Calculated properties

DFT-r2SCAN gives orthorhombic Cu4 La3 P4 [Immm, orthorhombic] a density of states within about 0.4 eV of the Fermi energy of 0.367 states/eV per atom.
DFT-r2SCAN predicts that Sr2MgBiP [Cmc21] has a density of 4.664 g/cc, an avg. NN distance rNN of 2.866 Å, a lattice constant a of 4.534 Å, a lattice constant b of 16.96 Å, a c lattice constant of 8.139 Å and an average distance between Bi and its 2 nearest neighbours of 3.055 Å.
TM gives a (101)-oriented surface of tetragonal Al3 Cu1 Pd2 [P4/mmm, tetragonal] (t_film = 8.6 Å) a work function Φ of 4.5 eV.
DFT-HSE06 predicts that hexagonal Ag4 Pd1 Sr1 [P-6m2, hexagonal] has a density of states within about 0.4 eV of the Fermi energy of 0.246 states/eV per atom.